DFT results

LC-ωPBE-D3(BJ)/SMD//B3LYP-D4 with no outer waters predicts that the exchange equilibrium [SiO$_2$(OH)$_2$]^2- + C$_2$H$_4$O$_3$ <=> [SiO(C$_2$H$_2$O$_3$)(OH)$_2$]^2- + H$_2$O in aqueous medium (ligand, in any protonation state: glycolate) (remark: not checked against measurements, and ωB97M-V/SMD's mean absolute error on binding constants is 8.1 log units) has a logarithm of the equilibrium constant (log_10 K) at 25 °C of 15.4.
transition-state theory on r²SCAN+rVV10 predicts that bis(ethylcyclopentadienyl)ruthenium adsorbed on a full inhibitor layer of butylphosphonic acid (bound by BuPO3H2 + OH* → PC4H10O3* + H2O; 5.6 per nm²) on native copper oxide modeled as Cu$_2$O(100) with 5.6 bridging OH nm⁻² (supercell area 1.43 nm², p$_{gas}$ = 10 Pa) (remark: not checked against measurements; crowded by its periodic images; with estimated vibrations) has a common logarithm of the fraction of sites occupied by the intact molecule at equilibrium at 250 °C, disregarding reactions of -10.4.
ωB97X-D3(BJ) gives gaseous GeCl2(PH3)⁻ (doublet, in loosely held pieces, anion of: dichloro(phosphine)germanium) a zero-point vibrational energy (ZPVE) of 0.747 eV, a min. harmonic vib. freq. of 39 cm^-1 and a largest harmonic wavenumber of 2489 cm^-1.
r2SCAN gives Ti at the Σ11 [1-10] symmetric tilt grain boundary with (113) boundary plane in fcc Ir (Ir-site substitution, solute areal density 1.17 nm⁻²) (remark: the solute's site lies off the boundary plane) a smallest distance between an titanium atom and any iridium atom of 2.64 angstrom, a Q$_{Bader}$ of solute Ti of 1.61 e and an additional expansion perpendicular to the boundary plane vs. the clean boundary of 0.00 angstrom.
r²SCAN+rVV10 gives the reaction O-H* + O-Zr(C5H5)(NMe2)2* → (O)2Zr(C5H5)(NMe2)* + HNMe2 (later ligand exchange; following O-H* + ZrCp(NMe2)3 → O-Zr(C5H5)(NMe2)2* + HNMe2; the grafted Zr is bonded to one O of the surface) on amorphous SiO$_2$ surface with an OH density of 4.1 nm⁻² (surface supercell of 1.45 nm²) (remark: one patch of a glass that a learned potential made) a length of the newly formed Zr-O bond in the product of 2.04 angstrom.
r²SCAN + defect scattering theory gives Os2Al3 [I4/mmm] (remark: not checked against measurements; spin-orbit coupling would change it) an off-stoichiometry residual resistivity coefficient per at.% Al excess, for Al atoms occupying Os sites at low defect concentration of 54.2 micro-ohm cm.
optB88-vdW//rev-vdW-DF2 gives the reaction CH3C(CH3)OH* → CH3C(CH2)OH* + H* on Mo(110) (remark: not checked against measurements) an energy of reaction with all species adsorbed separately of -0.73 eV.
G₀W₀@r²SCAN + r²SCAN relaxation energies predicts that the Cr$_\text{Sr}$ defect in cubic strontium titanium oxide (remark: less sure for a partly filled d or f shell; the host's gap is unsure; not converged with the cell's size; not checked against measurements) has a transition level ε(3+/4+) measured from the VBM of 0.20 eV.
PBEsol + Landauer transport predicts that the N atom occupying a grain-boundary interstice in hcp Ru, asymmetric 70° boundary, (10 -6 -4 1)/(8 -6 -2 -9) (position 16 in the MLIP stability order of 130 sites (most stable = 1), coverage of 0.99 solute atoms per nm²) (remark: the same calculation in r2SCAN missed its lab check on pure metals' clean boundaries) has a solute-induced increase in specific grain boundary resistance of -0.014 fΩ m², an area-normalized resistance of 0.748 fΩ m², a mean electron reflectivity seen from the (10 -6 -4 1) grain of 51.1 %, a mean electron reflectivity seen from the (8 -6 -2 -9) grain of 57.0 % and a Landauer conductance per unit area of 0.7219 ×10¹⁵ S/m².
HSE06 on r²SCAN geometries gives an O atom (bonded to 1 Ga and 3 Zn; 3.14 Å from the defect) at an O vacancy (charge 0; the missing O was bonded to 2 Ga and 2 Zn; nearest metals Ga at 1.6 Å, Ga at 1.7 Å, Zn at 2.6 Å, Zn at 2.8 Å and Zn at 3.3 Å) in amorphous Ga-Zn oxide (Ga:Zn = 1:2) (remark: such values missed their lab check; a learned potential made the glass; includes a lasting rearrangement of the glass) a ¹⁷O quadrupole coupling C_Q (eQV_zz/h) of 3.22 MHz.
r²SCAN+rVV10 predicts that the band of the C-H stretch of CH bonded to three Si (2 modes per cell) at the reacting site before the step H* + H* → H2(g) (at two neighbouring atoms of a step's edge (C-H and C-H); with very narrow terraces) on H-covered 4H-SiC(0001) with bilayer steps (2.6 nm² cell) has an intensity-weighted mean harmonic frequency of 3010 cm^-1, a Morse-estimated fundamental ν$_{01}$ of 2879 cm^-1 and a harmonic wavenumber after deuteration (H → D) of 2208 cm^-1.
rev-vdW-DF2//r²SCAN+rVV10 predicts that the reaction InMe3 → InMe2* + Me* (InMe3 = trimethylindium) on amorphous Al$_2$O$_3$ surface with an OH density of 7.2 nm⁻² (supercell area of 1.11 nm²) (remark: r2SCAN+rVV10 missed its lab check on barriers; includes a surface proton's move; one patch of a glass that a learned potential made; the slab has a lower form) has an activation energy from the adsorbed state of 0.33 eV.
r2SCAN gives Pd migration by the interstitial mechanism in diamond-cubic Ge [Fd-3m] (path: the lowest for long-range travel, charge 0) (remark: this method missed its lab check) an activation volume for migration (positive when the barrier increases with pressure) of -2.9 Å3, a minimum ∂E$_m$/∂ε$_{biax}$ over orientations, (001) plane, tensile strain positive of 17 meV/%, a biaxial strain sensitivity of the activation energy for migration, (001) plane, tension positive, signed maximum over orientations of 18 meV/%, a lowest (signed) strain coefficient of the migration energy among orientations, under uniaxial tension along [110] of -1 meV/% and a maximum strain derivative of the migration barrier over orientations, uniaxial stress along [110] (tensile strain positive) of 19 meV/%.
r²SCAN+rVV10 predicts that the etch reaction MgO(s) + 2 Hacac(g) → Mg(acac)2(g) + H2O(g) of bulk solid MgO [Fm-3m] has a net reaction energy per atom removed of 0.34 eV.
ωB97M-V//ωB97X-D3(BJ) predicts that the gas-phase dissociation GaH3(NMe3)⁺ → GaH2(NMe3) + H⁺ (remark: not checked against measurements) has a dissociation energy at 0 K of 8.30 eV.
PBE0-D3(BJ)//ωB97X-D3(BJ) predicts that the CBr$_2$⁺ + Cl + 2e⁻ channel in electron ionization of gaseous CClBr$_2$ (remark: not checked against measurements) has a thermodynamic threshold (T = 0 K) of 11.80 eV.
PBEsol gives an anatase cell of 16 TiO$_2$ units with Ga occupying 3 of the Ti sites and 1 of the interstitial sites (lowest-energy config. found, stress σ = 0) (remark: the same calculation in r2SCAN+rVV10 missed its lab check; the rutile cell can't hold a distortion that may lower it; these methods wrongly put other TiO2 phases below rutile) a total-energy difference (this phase minus rutile) of -2.6 meV per formula unit.
PBE0-D3(BJ)//ωB97X-D3(BJ) predicts that the gas-phase dissociative ionization e⁻ + RuCpEt → RuCp⁺ + C2H5 + 2 e⁻ (remark: not checked against measurements) has a thermodynamic threshold (T = 0 K) of 8.77 eV.
PBEsol on r²SCAN geometries gives slip by 1/2[1-10] on (111) in CdSe [F-43m] (in the glide set) (remark: not checked against measurements) an unstable stacking fault energy γ$_{usf}$ with in-plane relaxation also allowed of 602 mJ/m².
r²SCAN+rVV10 predicts that one Sr atom on free-standing pristine monolayer 1H-MoS2 (at the transition state for passing through) has a distance from the sheet's mid-plane of 0.30 angstrom, a net Bader charge of Sr of 1.28 e, a Sr magnetic moment (Hirshfeld) of 0.01 Bohr magnetons, a total spin magnetic moment of 0 Bohr magnetons, a shortest Sr–S distance d$_{min}$ of 2.63 angstrom and a shortest Sr–Mo distance d$_{min}$ of 3.02 angstrom.
r²SCAN on HSE06 geometries predicts that the Fe$_\text{Zr}$ defect in monoclinic zirconium oxide [P2$_1$/c, #14] (charge +2, spin 3, about C1 symmetry, nucleus: Zr with 7 O at 2.04 to 2.28 Å, 3.13 Å from the atom with the most spin) (remark: hardly checked against measurements for such a metal; the isotropic part lacks core polarization; in a test radical the isotropic part was over 25% off the all-electron value) has a ⁹¹Zr dipolar hyperfine term T (A∥ = a$_{iso}$ + 2T) of -0.48 MHz.
RPBE on r²SCAN geometries predicts that substitutional Ti on the Al sublattice at an anti-phase boundary on (111) in Al$_3$Sc (scandium trialuminide) [Pm-3m, #221] (fault vector 1/2[1-10]) (remark: not checked against measurements) has a ΔE$_{seg}$ (site adjacent to the fault plane, nearest position, negative = segregation favored) of -0.087 eV and a segregation energy at the lowest-energy site near the fault (negative = bound) of -1.050 eV.
PBE0-D3(BJ)//ωB97X-D3(BJ) gives the electron-induced dipolar dissociation of gaseous AcOH into H⁻ and rearranged CH$_2$C(O)OH⁺ (parent molecule: acetic acid) (remark: not checked against measurements) a thermodynamic threshold (T = 0 K) of 11.82 eV.
ωB97X-D3(BJ) gives the transition state of the gas-phase oxidative addition RhCp + SiH2Cl2 → Rh(SiH2Cl)CpCl (2-step reaction in the singlet state, step 2) a length of the Si–Cl bond that is cleaved in the reaction of 2.35 angstrom, a Mayer bond order of the Si–Cl bond broken in the reaction of 0.60, a d(Rh–Si) for the bond formed by the reaction of 2.25 angstrom, a bond order (Mayer) of the Rh–Si bond formed on going from reactants to products of 0.79, a d(Rh–Cl) for the bond formed by the reaction of 2.39 angstrom and a bond order (Mayer) of the Rh–Cl bond formed on going from reactants to products of 0.53.
HSE06-D3(BJ)//r²SCAN+rVV10 gives the reaction In* + 3 F* + 3 HCl(g) → In vacancy + InCl3(g) + 3 HF(g) at a top In atom (originally bonded to 6 F) on (01-12) InF$_3$ (cell area 1.17 nm²) (remark: r2SCAN+rVV10 missed its lab check on which materials etch) a net reaction energy per atom removed of 2.76 eV.
r²SCAN on PBEsol geometries gives Si randomly substituted for W in WSi$_2$ (tungsten disilicide) [I4/mmm, #139] (W-site fraction 17%, overall site fraction 5.8/100) an estimated relative weight of W states in the Fermi-level PDOS of 62 % and an estimated relative weight of Si states in the Fermi-level PDOS of 38 %.
HSE06 predicts that tetragonal (P42/nmc) HfO2 with Y on 6.25% of the cation sites and Nb on 6.25% of the cation sites (stress-free, one quasi-random Hf28Y2Nb2O64 cell) (remark: not checked against measurements; the tetragonal cell is distorted, and is tetragonal only on average) has a computed energy gap (counting any defect levels) of 5.04 eV.
r²SCAN+rVV10//rev-vdW-DF2 gives the elementary step AlH$_2$(CH$_2$CHCH$_2$)* → AlH$_2$* + CH$_2$CHCH$_2$* on IrAl(110) with mixed Al/Ir termination (remark: this method puts whole depositions too far uphill; a bond is so stretched that an adsorbate may be little more than its pieces) an energy of reaction with all species adsorbed separately of -0.37 eV.
scalar-relativistic CCSD(T) predicts that an isolated pair of neutral Li and Se atoms (lowest electronic state found, relative to the separate atoms) (remark: not checked against measurements) has an energy relative to the separated atoms at R = 0.35 Å of 602.8 eV, an energy relative to the separated atoms at R = 0.4 Å of 443.3 eV, an energy relative to the separated atoms at R = 0.45 Å of 331.7 eV, an energy relative to the separated atoms at R = 0.5 Å of 249.4 eV, an energy relative to the separated atoms at R = 0.6 Å of 142.7 eV and an energy relative to the separated atoms at R = 0.7 Å of 84.60 eV.
r²SCAN+rVV10 predicts that adsorbed Si$_2$Cl$_6$ on bare amorphous InGaZnO$_4$ (0.86 intact molecules per nm²) (remark: not checked against measurements; one small patch, and a learned potential made the glass; at best metastable, as a reacted form is lower in r2SCAN+rVV10) has an adsorption energy E$_{ads}$ (negative = exothermic) of -2.02 eV.
HSE06-D3(BJ) on r²SCAN+rVV10 geometries predicts that one H2 molecule on free-standing monolayer h-BN with a single B vacancy (remark: r2SCAN+rVV10 missed its lab check on the few such cases measured; the molecule can also react with the sheet) has a ΔE$_{ads}$ in the physisorption well (negative when bound) of -0.062 eV.
r²SCAN+rVV10 predicts that the reaction N-H* + Mo(cht)(CO)3 → N-Mo(CO)3(cht·H)* (Mo(cht)(CO)3 = tricarbonyl(cycloheptatriene)molybdenum) on AlN(0001) with 3/4 ML NH$_2$ and 1/4 ML NH$_3$ on the top-layer Al atoms (supercell area of 1.00 nm²) (remark: this method missed its lab check on barriers; the polar slab has an unscreened field) has an activation energy from the adsorbed state of 2.70 eV and a transition-state energy referenced to the reactants at infinite separation of 1.97 eV.